Simulation summary

Task: estimate the HSE06 ΔSCF on r2SCAN+rVV10 geometries result for a Ge atom (in C6H18Cl2GeSbSi2; bonded to 2 Cl and Sb, and to O of the surface) of the adsorbed product of the step O-GeCl3* + Sb(SiMe3)3 → O-GeCl2(Sb(SiMe3)2)* + SiMe3Cl (earlier: GeCl4 binds at O-H and loses Cl as HCl) on α-cristobalite SiO2 (101) with silanol number α_OH = 4.9 nm⁻² (single silanols) (θ = 0.61 nm⁻²) (remark: its lab check passed, but had no case like this; a 3p hole stands in for the 3d one; the product may have lower forms; less sure, as electrons probably drifted into a level that the hole pulls down).
Answer: core-level Ge 3d5/2 binding energy (from the vacuum level of the adsorbate-free surface, calibrated to one measured line) 37.49 eV